| Compound | Case | Functional | Remark | k_t² [%] |
|---|---|---|---|---|
| wurtzite ZnO with Na on 16.7% of the cation sites and B on 16.7% of the cation sites | stress-free, one quasi-random Zn32Na8B8O48 cell | r2SCAN+rVV10 | not checked against measurements | 13.0 |
| wurtzite AlN with Sr on 12.5% of the cation sites and Hf on 12.5% of the cation sites | stress-free, one quasi-random Al36Sr6Hf6N48 cell | r2SCAN | the same calculation in r2SCAN+rVV10 missed its lab check | 5.7 |
| wurtzite ZnO with Ce on 4.17% of the cation sites and compensating vacancies on 4.17% of the cation sites | stress-free, one quasi-random Zn44Ce2O48 cell | r2SCAN | not checked against measurements | 5.3 |
| wurtzite ZnS doped with 33.3% Cd on the cation sites | zero stress, one Zn$_{32}$Cd$_{16}$S$_{48}$ special quasirandom structure (SQS) | HSE06 | not checked against measurements | 0.6 |